Simulation summary

We ran PBEsol on Al3As2Sb [#156] (4 GPa) and found that its volume per atom is 23.6 Å3/atom.